According to SevenNet-0 (machine-learned potential), B2Al2NP3 (P3m1, trigonal) has an incompressibility of 104 GPa.